Calculated properties

Q: What does GFN1-xTB (tight binding) give for ordered In$_{0.5}$Ga$_{0.5}$N (space group P3m1, No. 156) (-0.75% [1$\bar{1}$00] uniaxial strain)?
A: The lowest optical phonon at the zone centre (negative if imaginary) is 78.67 cm⁻¹.

Task: estimate the r2SCAN result for PbZnTe$_2$ (space group R$\bar{3}$m, No. 166).
Answer: density of states within about 0.2 eV of the Fermi level 0.112 states/eV per atom

Task: estimate the PBE+D2 result for ordered AlTe$_{0.25}$Se$_{0.5}$S$_{0.25}$ (space group P3m1, No. 156) ((0001)-plane biaxial strain: +1.5%, cell clamped out of plane).
Answer: energy relative to the unstrained cell 4.153 meV/atom and mean in-plane stress, positive in tension 1.707 GPa

Q: What does PW91 give for rhombohedral KNbO$_3$ (P = 4 GPa)?
A: The computed band gap is 1.94 eV.